Computed values

Compound	System	Functional	Remark	⁶⁷Zn NQCC (C_Q) [MHz]
non-crystalline InGaZnO<sub>4</sub>	Zn atom (bonded to 4 O; 3.67 Å from the defect) at interstitial H (charge -1; as H on metal; nearest metals Zn at 1.7 Å, Ga at 1.7 Å, Zn at 2.7 Å, Ga at 3.2 Å and Ga at 3.2 Å)	HSE06 on r2SCAN geometries	such values missed their lab check; a learned potential made the glass; usually not the lowest form at this charge	35.2